{"compound": "Al4Mn2Ru3 (10-11)", "space_group": "P-3m1, #164", "method": "DFT (r2SCAN)", "γ_surf [J/m2]": 1.91}
{"compound": "AgAuTe (001)", "space_group": "C2/m, #12", "method": "DFT (r2SCAN)", "γ_surf [J/m2]": 0.25}
{"compound": "HfNaNbO6Sr (211)", "space_group": "F-43m, #216", "method": "DFT (r2SCAN)", "γ_surf [J/m2]": 1.38}
{"compound": "Ni2RuTa (041)", "space_group": "Cmcm, #63", "method": "DFT (r2SCAN)", "γ_surf [J/m2]": 2.79}
{"compound": "N2Sc3Si (10-10)", "space_group": "P6_3/mmc, #194", "method": "r²SCAN+rVV10", "γ_surf [J/m2]": 1.61}
{"compound": "calcite calcium carbonate (10-17)", "method": "r²SCAN+rVV10", "remark": "perhaps lowered by a distortion", "γ_surf [J/m2]": 0.72, "expt.": "CaCO3 (R-3c): surface energy = 0.23 J/m² (single crystal, 298 K)"}
{"compound": "Ge3Si (211)", "space_group": "P-4m2, #115", "method": "r²SCAN+rVV10", "remark": "may be polar", "γ_surf [J/m2]": 1.37}
{"compound": "Ag6Pd (10-17)", "space_group": "R-3m, #166", "method": "DFT (PBEsol)", "γ_surf [J/m2]": 1.10}